| crystal | symmetry | functional | remark | formation energy per atom [eV per atom] | experimental value |
|---|---|---|---|---|---|
| SiNbCN | R3m | DFT (PBE) | doubtful: it includes the strain energy of another functional's geometry | -0.29 | - |
| CuPt-ordered GaP0.5As0.5 | - | SevenNet-0+D3(BJ) (machine-learned potential) | - | -0.36 | - |
| W2SeTe3 | P-3m1 | PBE+D3(BJ) | - | -0.17 | - |
| MnSnNBi | P3m1 | RPBE | not the ground state; doubtful: it includes the strain energy of another functional's geometry | 0.35 | - |
| HfZr3N4 | Cmmm | vdW-DF-C09 | - | -2.26 | - |
| ordered InAs0.5Sb0.5 | P3m1 | DFT (PBEsol) | - | -0.10 | - |
| ordered Sn0.2Si0.8 | R3m | PET-OMat-S (machine-learned potential) | - | 0.13 | - |
| InGa3P3Sb | Pmm2 | DFT (PBE) | - | -0.26 | - |
| AuScSSe | Pmm2 | PBE+D3(BJ) | - | -1.02 | - |
| tin nitride (Sn3N4) | I-43d | PET-OMAD-S+D3(BJ) (machine-learned potential) | - | 0.10 | - |
| WMoS4 | P-6m2 | PBE+D3(BJ) | - | -0.99 | - |
| ruthenium dioxide (RuO2) | I4_1/amd | DFT (PBE) | doubtful: it includes the strain energy of another functional's geometry | -0.81 | RuO2 (P42/mnm): formation enthalpy -72.8 kcal/mol (298 K) |